Computed values

crystal  space group  system  theory  remark  result
InAl2P3  C2/m  at 1 GPa  TM  doubtful  average electron effective mass 0.24 m_0
Fe4Co2PdNi  Amm2  -  DFT (PBEsol)  -  magnetic moment 1.86 μ_B/atom
PuSe2  P4/nmm  -  DFT-LDA  -  calculated band gap Eg 0.00 eV
Sc2C  P-3m1  -2.25% biaxial strain in the (0001) plane  OFR2  -  density of states within about 0.2 eV of the Fermi energy 0.739 states/eV per atom; average Fermi velocity 2.192 10⁵ m/s; E(ε) − E(0) 16.08 meV per atom; average in-plane stress (σxx + σyy)/2 (tensile > 0) -6.263 GPa
LaMnSi2  Cmcm  -  hybrid DFT (HSE06)  -  calculated band gap Eg 0.00 eV
LiNbPtZn  F-43m  -  DFT (PBEsol)  -  lowest zone-center optical phonon frequency (negative if imaginary) 177.0 cm^-1; optical anisotropy Δn (ne − no) 0.000
SrRh2SiGe  Cm  -  MACE-MPA-0 (machine-learned potential)  -  isotropic shear modulus μ (Hill approximation) 47.75 GPa; E_VRH 118.8 GPa; ω_max(Γ) of the simulation cell 322.0 cm^-1; configurational energy (I4mm ordering taken as zero) -3.455 meV per atom; Poisson's ratio (Hill) 0.243; longitudinal wave speed cL in a polycrystal 4.530 km/s
CaTaNO2  I4/mcm  -  GAM  -  average electron effective mass 0.36 m_0
ramsdellite-type TiO2  -  +2% biaxial strain in the (100) plane, other dimensions held  SevenNet-0 (machine-learned potential)  -  E(ε) − E(0) 6.547 meV per atom; average in-plane stress (σxx + σyy)/2 (tensile > 0) 4.301 GPa
V5RhSi2  P-4m2  -  PET-OMat-S (machine-learned potential)  -  cell volume per atom 13.1 Å³/atom
CoPtNi  P3m1  -  DFT (r2SCAN)  -  calculated band gap Eg 0.00 eV
Ti2Cr  I4/mmm  +1.5% biaxial strain in the (001) plane  TASK  -  density of states within about 0.2 eV of the Fermi energy 1.462 states/eV per atom; average Fermi velocity 2.712 10⁵ m/s
Sr5Bi2OTe  P4/mmm  at 4.5 GPa  DFT (r2SCAN)  -  average electron effective mass 0.22 m_0
LiICl2  P63/mmc  -  DFT (r2SCAN)  -  average electron effective mass 0.56 m_0
Pt3O8  R-3  +2% biaxial strain in the (0001) plane  DFT (r2SCAN)  -  out-of-plane strain normal to (0001) -1.183 %
HfPdNiAl  F-43m  on the lattice of HfPdAuAl  DFT (r2SCAN)  -  density of states within about 0.2 eV of the Fermi energy 0.659 states/eV per atom; average Fermi velocity 4.359 10⁵ m/s; maximum site-projected spin moment 0.000 Bohr magnetons